DFT results

Formula  Symmetry  Method  Remark  Result
Ba2ScIrO6  Fm-3m  DFT (r2SCAN)  -  volume per atom 14 A^3/atom
Sc5As3  Pnma  DFT (r2SCAN)  -  net magnetic moment μ 0.0 Bohr magnetons per atom
orthorhombic Sc3BiS6  Pnma, #62  hybrid DFT (HSE06)  -  calculated lowest direct bandgap 2.29 eV; calculated fundamental gap including spin–orbit effects 1.78 eV
monoclinic ordered SbTe0.5S2.5  P2_1/m, #11  r2SCAN+rVV10  -  E_form -0.1 eV/atom
hexagonal AlCo5  P-62m, #189  DFT (r2SCAN)  -  maximum on-site magnetic moment 1.85 μB; Js 1.48 T; magnitude of the spin polarization at the Fermi level 47 %; energy gain of the FM state over the most stable alternative spin configuration 102 meV per magnetic atom
tetragonal Ga2AgAsSe2  I-4m2, #119  r2SCAN+rVV10  -  net magnetic moment μ 0.0 Bohr magnetons per atom
rhombohedral TeS2 (tellurium disulfide)  R-3m, #166  optB86b-vdW  -  E_form 0.0 eV/atom
tetragonal ordered MgSe0.2S0.8(110) surface  I4/mmm, #139  DFT (r2SCAN)  -  γ_surf 0.4 J/m2
orthorhombic PtHfGe(013) surface  Pnma, #62  DFT-PBEsol  -  γ_surf 1.9 J/m2
orthorhombic GaFeZnO4  Imma, #74  DFT (r2SCAN)  -  net magnetic moment μ 0.0 Bohr magnetons per atom
cubic Os2HfSc  Fm-3m, #225  DFT (r2SCAN)  with most of the surface rearranged  elongation of the equilibrium morphology 1; ECS flatness 1; weighted surface energy of the Wulff shape 2.61 J/m2; 5 nm particle formation energy -0.273 eV/atom; Wulff shape sphericity Ψ 0.97
Li2MgVSi5O13  P-1  DFT (r2SCAN)  the magnetic order is undecided  net magnetic moment μ 0.0 Bohr magnetons per atom